crystal	symmetry	system	method	result
LiZn2ScSe4	I-42m	at 0.5 GPa	r²SCAN	calculated direct band gap 2.621 eV
RbGeH3	R3m, rhombohedral	with the lattice vectors of CsGeH3	DD-r2SCANH	calculated direct band gap 3.375 eV
CsRbLi2Zn2O4	C222, orthorhombic	[001] axis strained uniaxially by +2%	DSH	calculated direct band gap 5.761 eV
Ca2MgN2	C2/m, monoclinic	biaxial ε∥ = -0.5%, (001) plane	HSE06	calculated direct band gap 1.192 eV; E_strain 0.431 meV/atom; average in-plane stress (tensile positive) -0.804 GPa